oxygen vacancy occupied by one hydrogen atom in amorphous InGaZnO4 (quench rate 3 K/ps) (charge +1, with H bonded to Zn at 1.64 Å, In at 2.06 Å, and 2.71 Å from the nearest O) was studied in r2SCAN (remark: a learned potential made the glass; this method's wavenumbers just missed their lab check), where its frequency of the highest harmonic H mode equals 1432 cm-1 and its Bader charge on H equals -0.44 e.
Within HSE06, wurtzite-type Al0.67Sc0.33N doped with zinc on 4.17% of the cation sites and oxygen on 4.17% of the anion sites (stress-free, one quasi-random Al30Sc16Zn2N46O2 cell, single domain) (remark: the same calculation in r2SCAN+rVV10 missed its lab check) is found to have a d33 piezoelectric coefficient of 29.5 pm/V, a d31 piezoelectric coefficient of -10.0 pm/V, a d15 piezoelectric coefficient of -2.1 pm/V and an effective d33,f of a film clamped by its substrate, along c of 15.51 pm/V.
Within PBEsol (partly with r²SCAN force constants) + T-matrix and Boltzmann transport, a Zr dopant on a Sn site in rutile stannic oxide (neutral, averaged over directions) (remark: the same calculation in r2SCAN missed its lab check) is found to have a κph (T = 300 K, n_def = 1 × 10¹⁷ cm⁻³) of 38.4 W/(m K), a phonon heat conductivity for 1 × 10¹⁸ defects per cubic centimetre at 300 K of 38.3 W/(m K), a κ_lat(300 K) at a defect concentration of 1×10¹⁹ cm⁻³ of 38.0 W/(m K), a κph (T = 300 K, N_def = 1 × 10²⁰ cm⁻³) of 35.5 W/(m K) and a lattice thermal conductivity κL (300 K, 1e21 defects/cm³) of 26.1 W/(m K).
A Be dopant on a Ga site in β-gallia (space group C2/m, #12) (tetrahedral Ga site, charge -1, no free-carrier scattering, 1e20 defects/cm³) was studied in r²SCAN + T-matrix and Boltzmann transport (remark: this method missed its lab check on dopants that give free carriers; the defect's scattering is probably a little low; the change in the bonds probably reaches beyond the atoms calculated), where its mean phonon-defect scattering rate at 1.5 THz (force-constant perturbation only) equals 0.37 ns⁻¹, its mean phonon-defect scattering rate at 2 THz (force-constant perturbation only) equals 1.8 ns⁻¹, its mean phonon-defect scattering rate at 3 THz (force-constant perturbation only) equals 17 ns⁻¹, its mean phonon-defect scattering rate at 4 THz (force-constant perturbation only) equals 47 ns⁻¹ and its mean phonon-defect scattering rate at 6 THz (force-constant perturbation only) equals 44 ns⁻¹.
An O atom (bonded to 2 In and 2 Zn; 2.91 Å from the defect) at an O vacancy (charge 0; the missing O was bonded to 2 In and 3 Zn; nearest metals Zn at 1.7 Å, In at 2.0 Å, Zn at 2.2 Å, Zn at 2.6 Å and In at 2.6 Å) in amorphous oxide of In and Zn in the atomic ratio 1:1 was studied in r2SCAN (remark: not checked against measurements; a learned potential made the glass; with the core hole its sign may differ), where its initial-state O 1s core-level shift (CLS) from the mean O binding energy in the defect-free film equals 0.41 eV and its initial-state O 1s core-level binding energy shift relative to the same atom in the defect-free structure equals 0.22 eV.
Within scalar-relativistic r²SCAN, the Cl + Bi system (two neutral atoms in free space) (lowest electronic state found, relative to the separate atoms) (remark: not checked against measurements) is found to have a potential energy of interaction with the atoms 0.3 Å apart of 8232.2 eV, a potential energy of interaction with the atoms 0.35 Å apart of 5567.3 eV, a potential energy of interaction with the atoms 0.4 Å apart of 3876.4 eV, a potential energy of interaction with the atoms 0.45 Å apart of 2765.6 eV, a potential energy of interaction with the atoms 0.5 Å apart of 2024.9 eV and a potential energy of interaction with the atoms 0.6 Å apart of 1163.2 eV.
Within r2SCAN, an O atom (bonded to 1 In, 1 Ga and 2 Zn; 2.68 Å from the defect) at an O vacancy holding one H (charge -1; as H on metal; the missing O was bonded to 1 In and 2 Zn; nearest metals Zn at 1.6 Å, Zn at 1.9 Å, In at 2.0 Å, Zn at 3.0 Å and Zn at 3.1 Å) in amorphous oxide with a metal composition of In:Ga:Zn = 1:1:2 (remark: such values missed their lab check; a learned potential made the glass; it may ionize in a larger cell; metals trap two of the electrons, and in HSE06 such forms are almost never as stable as charge +1) is found to have a ¹⁷O QCC (C_Q) of 2.30 MHz and an EFG asymmetry parameter η of 0.53.
Hf(OMe)4 adsorbed on W(110), with half a layer of O in threefold hollows (2×1) (coverage 0.88 per nm², intact) was studied in r²SCAN+rVV10, where its net charge of the adsorbed species by Bader partitioning equals 0.07 e and its change in work function on adsorption (ΔΦ) equals -0.87 eV.
Within r²SCAN+rVV10, the reaction In* + 3 F* + 3 Hhfac(g) → In vacancy + In(hfac)3(g) + 3 HF(g) at a top In atom (originally bonded to 3 O and 3 F) on fluorinated bixbyite In2O3(111), with 3.4 F per nm² (1.78 nm² cell) (remark: this method missed its lab check on which materials etch) is found to have an overall reaction energy, normalized per atom removed of 4.60 eV.
the gas-phase reaction SnCl3I → SnCl2I + Cl was studied in ωB97M(2)//PBE0-D3(BJ), where its BDE_298 equals 346.2 kJ/mol.
Within r2SCAN, an interstitial C atom in zinc-blende Si0.5Ge0.5 (space group F-43m, #216) (an ordered alloy, charge +1, C2v symmetry, local vibrational mode: the 3rd highest of 4, mostly of atoms other than the defect's C) is found to have a mode KE fraction on one Si at 1.84 Å from defect C (higher of 2 values) of 0.37, a kinetic energy fraction of the mode localized on the smaller contributor of the 2 Si neighbors at 1.84 Å from the defect C of 0.37 and a fractional contribution to the mode kinetic energy from a Ge neighbour 1.87 Å away from the C of the defect of 0.04.
Within r²SCAN+rVV10, a surface O atom (bonded to 2 Hf; 0.5 Å below the surface's top heavy atom; one of 2 alike) of bare amorphous HfO2 (remark: one small patch, and a learned potential made the glass) is found to have a minimum O–Hf bond length of 1.97 Å and a longest O-Hf bond distance of 2.01 Å.
An O atom (bonded to 2 In and 1 Ga; 3.09 Å from the defect) at an O vacancy (charge +2; the missing O was bonded to 2 In and 1 Ga; nearest metals In at 2.2 Å, In at 2.4 Å, Ga at 2.8 Å, Ga at 3.1 Å and Ga at 3.4 Å) in amorphous oxide of In and Ga in the atomic ratio 1:1 was studied in r2SCAN (remark: such values missed their lab check; a learned potential made the glass; includes a lasting rearrangement of the glass), where its ¹⁷O QCC (C_Q) equals 5.39 MHz and its EFG asymmetry parameter η equals 0.46.
Within r²SCAN+rVV10, the reaction Ge2H6(g) → GeH3* + GeH3* (dissociative adsorption; GeH3 goes to the Ga atom and GeH3 to the Si atom) at the two atoms of one dimer (bare Si and bare Ga) on otherwise H-terminated Si(001)-(2×1) (2.36 nm² cell) (remark: not checked against measurements) is found to have an adsorption energy prior to reaction, negative for binding of -0.55 eV and an E(product) − E(separated reactants) of -1.08 eV.
the (314) TB in C11b WSi2 was studied in LAK + Landauer transport (remark: the same calculation in r2SCAN missed its lab check on pure metals' clean boundaries; sensitive to the cell, as the crystal has few channels), where its RA equals 7.94 fΩ m², its average reflection probability R equals 53.1 % and its Landauer G/A equals 0.06687 ×10¹⁵ S/m².
HfCl4 adsorbed on a full inhibitor layer of (dimethylamino)trimethylsilane (bound by SiMe3(NMe2) → SiC5H14N* + ½ H2; 0.9 per nm²) on clean NiSi(010) (Pnma setting, b the shortest axis) (1.13 nm² cell) was studied in transition-state theory on optB88-vdW//r²SCAN+rVV10 (remark: not checked against measurements; the slab has a lower form; with estimated vibrations), where its activation energy of non-dissociative desorption at 250 °C (Arrhenius) equals 1.42 eV, its log10 k_des (k_des in s⁻¹) for desorption of the intact molecule at 150 °C equals 1.1, its log10 k_des (k_des in s⁻¹) for desorption of the intact molecule at 250 °C equals 4.3 and its log10 k_des (k_des in s⁻¹) for desorption of the intact molecule at 350 °C equals 6.5.
The reaction Si-H + HBr → Si-Br + H2 of one molecule with one Si-H bond in hydrogenated amorphous silicon nitride (SiN:H) with 20% H (modelled as Si44N62H26) (at one 1.48 Å bond picked for a low transition state, with the attacked Si bonded to H at 1.48, N at 1.72, N at 1.73 and N at 1.75 Å, and the leaving H to 1 Si) was studied in PBE0-D3(BJ) on r²SCAN+rVV10 geometries (remark: barely checked against measurements; the glass is a bond-switching model; probably about 0.2 eV too low, to judge by coupled cluster on molecules), where its saddle-point energy (isolated molecule + pristine glass taken as zero) equals 0.76 eV and its Ea (from the molecule's lowest state next to the bond) equals 1.54 eV.
Within rev-vdW-DF2, solid Rh(C5H6ClO2)3 (C5H6ClO2 has SMILES CC(=O)C(Cl)=C(C)[O-]) (molecular crystal, space group C2/c, 2 formula units per primitive cell, hypothetical packing copied from the Fe analogue) is found to have a ρ of 1.835 g cm⁻³ and a lattice parameter along the unique axis of 9.324 Å.
Mg single atom + V_Se(top) in free-standing GaSe monolayer was studied in RPBE on r²SCAN+rVV10 geometries (remark: the same calculation in r2SCAN+rVV10 missed its lab check), where its E_ads at the most favorable site, referenced to the isolated atom, positive for binding equals 1.07 eV, its transition-state energy for penetration relative to the free atom equals 0.39 eV, its relative energy of the deepest site (zero: adatom on pristine sheet) equals -1.14 eV and its energy change from an adatom on the pristine sheet to the transition state for crossing the sheet equals 0.32 eV.
a shorted capacitor of tetragonal (P4mm) PbZr0.5Ti0.5O3 (001) between SrO-ended SrMoO3(001) electrodes (17 cation planes thick, ending in (Zr,Ti)O2, ordered alloy, cubic perovskite SrMoO3 strained to fit the film, abrupt single-domain model) was studied in spin-polarized r²SCAN+rVV10 on geometries relaxed without spin (remark: the same calculation in HSE06 missed its lab check; carriers spilled into the film in r2SCAN+rVV10, so barriers and fields reflect a pinned band edge, not the interface), where its electron Schottky barrier height with polarization pointing away from the interface equals 1.31 eV, its EC − EF at the interface that the polarisation points towards equals -0.49 eV, its p-type SBH (polarization away from the interface) equals 1.53 eV and its hole Schottky barrier height with polarization pointing toward the interface equals 3.33 eV.
the reaction AlHBr* → AlBr* + H* on Al/Sc-terminated Al3Sc(111) was studied in harmonic transition-state theory on optB88-vdW//rev-vdW-DF2 (remark: the same calculation in rev-vdW-DF2 missed its lab check on barriers), where its log10 k_fwd (s⁻¹) at 200 °C equals 8.8, its log10 k_fwd (s⁻¹) at 300 °C equals 9.6, its log10 k_fwd (s⁻¹) at 400 °C equals 10.1 and its log10 of the reverse rate coefficient in s⁻¹ per surface site at 300 °C, for unit coverages of the reacting species equals 8.6.
a single interstitial Ru atom in a-Si4O5N2 (charge -1, Fermi level at mid-gap, mean over cells' lowest sites) was studied in HSE06 on r²SCAN geometries (remark: not checked against measurements; a learned potential made the glass), where its solution energy relative to a free Ru atom equals -1.97 eV.
Within HSE06 on r²SCAN+rVV10 geometries, an unsupported 6-cation-layer Hf0.5Zr0.5O2 (001) slab cleaved from the monoclinic P21/c phase (Hf and Zr in alternate planes, with 1 × (3 O replaced by 2 N) on each face per 27 Å² cell) (remark: not checked against measurements; the k-mesh can miss a band edge) is found to have an ionisation potential referenced to the higher of the two faces' vacuum levels of 7.10 eV, an ionization potential (IP) at the face with the lower vacuum level of 7.00 eV, an EEA on the high-vacuum-level side of the film of 3.10 eV, an electron affinity (EA) on the lower-vacuum-level side of 2.99 eV and a calculated energy band gap (counting any surface states) of 4.01 eV.
Within transition-state theory on optB88-vdW//r²SCAN+rVV10, the reaction Ru(C6H6)(chd) → C12H13Ru* + H* (by C-H scission; Ru(C6H6)(chd) = (benzene)(1,3-cyclohexadiene)ruthenium) at a full inhibitor layer of acetic acid (bound by AcOH → C2H3O2* + ½ H2; 7.6 per nm²) on clean Ru(0001) (1.57 nm² cell, gas at 10 Pa) (remark: not checked against measurements; from a constrained structure, not a true saddle; the inhibitors move aside, over an unknown barrier; with estimated vibrations) is found to have a lg(k/s⁻¹) for the reaction starting from the adsorbed state, 250 °C of -48.9.